With PET-OMat-S (machine-learned potential), we obtain for ordered Sn0.125Ge0.125Si0.75 [P1] (ordered, space group P1, 67% unlike pairs) an E_form of 0.08 eV/atom.